Within MACE-MPA-0 (machine-learned potential), hexagonal La2O2S (P-3m1) (+3% biaxial strain in the (0001) plane) is found to have an energy relative to the unstrained cell of 15.91 meV/atom and a mean in-plane stress, positive in tension of 4.020 GPa.
intermetallic TiIrCu₄ (#216) ((001) plane strained biaxially by +2.4%, remaining dimensions unchanged) was studied in OFR2, where its density of states within about 0.2 eV of the Fermi level equals 0.826 states/eV per atom.